First-principles data

Calculations on the gas-phase dissociation GeMe3I → GeMe2I + CH3 with CCSD(T)//ωB97X-D3(BJ) (remark: not checked against measurements) yield a BDE at 0 K of 3.38 eV.

Calculations on the gas-phase dissociation BH2(NMe2) → BH(NMe2) + H with PBE0-D3(BJ)//ωB97X-D3(BJ) (remark: not checked against measurements) yield a BDE at 0 K of 4.34 eV.

Calculations on the gas-phase dissociation MoCl3(PMe3) → MoCl2(PMe3) + Cl with B2GP-PLYP-D3(BJ)//ωB97X-D3(BJ) (remark: not checked against measurements; a ground state's spin is unsure) yield a BDE at 0 K of 3.68 eV.

With ωB97M-V//ωB97X-D3(BJ), we obtain for the gas-phase dissociation SnMe2F2 → SnMeF2 + CH3 (remark: not checked against measurements) a BDE at 0 K of 2.95 eV.

Calculations on the removal of NH3 from gaseous GeF4(NH3) to leave GeF4 with PBE0-D3(BJ)//ωB97X-D3(BJ) (remark: not checked against measurements) yield a BDE at 0 K of 0.73 eV.

With B2GP-PLYP-D3(BJ)//ωB97X-D3(BJ), we obtain for the removal of NO from gaseous Ir(CO)(NO) to leave Ir(CO) (remark: not checked against measurements) a BDE at 0 K of 3.01 eV.

Calculations on the gas-phase dissociation TiCp(OMe) → TiCp + OCH3 with r2SCAN-D4//ωB97X-D3(BJ) (remark: not checked against measurements; a ground state's spin is unsure) yield a BDE at 0 K of 4.91 eV.

With ωB97M-V//ωB97X-D3(BJ), we obtain for the gas-phase dissociation 4-NCC6H4NH2 → C7H5N2 (SMILES N#Cc1ccc([NH])cc1) + H (parent molecule: 4-aminobenzonitrile) (remark: not checked against measurements) a BDE at 0 K of 3.99 eV.

Calculations on the gas-phase dissociation ZnMe(SiMe3) → Zn(SiMe3) + CH3 with PBE0-D3(BJ)//ωB97X-D3(BJ) (remark: not checked against measurements) yield a BDE at 0 K of 2.85 eV.

Calculations on the gas-phase dissociation InMe2(NHMe) → InMe2 + NHMe with B2GP-PLYP-D3(BJ)//ωB97X-D3(BJ) (remark: not checked against measurements) yield a BDE at 0 K of 2.94 eV.

Calculations on the removal of CO from gaseous Co(CO)3 to leave Co(CO)2 with B2GP-PLYP-D3(BJ)//ωB97X-D3(BJ) (remark: not checked against measurements; the double hybrid and the other functionals disagree; spin-contaminated) yield a BDE at 0 K of 0.31 eV.

Calculations on the gas-phase dissociation Ru(OMe) → Ru + OCH3 with PBE0-D3(BJ)//ωB97X-D3(BJ) (remark: not checked against measurements; an atom's spin-orbit lowering may be too small) yield a BDE at 0 K of 2.63 eV.

With r2SCAN-D4//ωB97X-D3(BJ), we obtain for the removal of CO from gaseous W(CO)(PH3) to leave W(PH3) (remark: not checked against measurements; a ground state's spin is unsure) a BDE at 0 K of 2.39 eV.

Calculations on the gas-phase dissociation SiBrI → SiI + Br with B2GP-PLYP-D3(BJ)//ωB97X-D3(BJ) (remark: not checked against measurements) yield a BDE at 0 K of 3.57 eV.

Calculations on the gas-phase dissociation BF3(NCMe) → BF3 + MeCN (NCMe: acetonitrile) with ωB97M-V//ωB97X-D3(BJ) (remark: not checked against measurements) yield a BDE at 0 K of 0.31 eV.

Calculations on gas-phase WHCl4 fragmenting into WHCl3 and atomic chlorine with ωB97M-V//ωB97X-D3(BJ) (remark: not checked against measurements) yield a BDE at 0 K of 2.81 eV.

With PBE0-D3(BJ)//ωB97X-D3(BJ), we obtain for the gas-phase dissociation HfCp2F2 → HfCpF2 + Cp (remark: not checked against measurements) a BDE at 0 K of 3.87 eV.

Calculations on the gas-phase dissociation TiCl(NH2)2 → TiCl(NH2) + NH2 with r2SCAN-D4//ωB97X-D3(BJ) (remark: not checked against measurements) yield a BDE at 0 K of 4.00 eV.

With CCSD(T)//ωB97X-D3(BJ), we obtain for the gas-phase dissociation GaCl(OiPr) → GaCl + OiPr (remark: not checked against measurements) a BDE at 0 K of 1.62 eV.

With CCSD(T)//ωB97X-D3(BJ), we obtain for gas-phase NiH2 fragmenting into NiH and atomic hydrogen (remark: not checked against measurements; a ground state's spin is unsure) a BDE at 0 K of 1.92 eV.

With PBE0-D3(BJ)//ωB97X-D3(BJ), we obtain for gas-phase SO2Br2 fragmenting into SOBr2 and atomic oxygen (remark: not checked against measurements) a BDE at 0 K of 3.92 eV.

With B2GP-PLYP-D3(BJ)//ωB97X-D3(BJ), we obtain for the gas-phase dissociation ZrCp(OH)2 → ZrCp(OH) + OH (remark: not checked against measurements) a BDE at 0 K of 5.48 eV.

Calculations on the gas-phase dissociation toluene → C7H7 (SMILES Cc1[c]cccc1) + H with B2GP-PLYP-D3(BJ)//ωB97X-D3(BJ) (remark: not checked against measurements) yield a BDE at 0 K of 4.77 eV.

Calculations on the gas-phase dissociation AlMe(OH) → Al(OH) + CH3 with r2SCAN-D4//ωB97X-D3(BJ) (remark: not checked against measurements) yield a BDE at 0 K of 1.53 eV.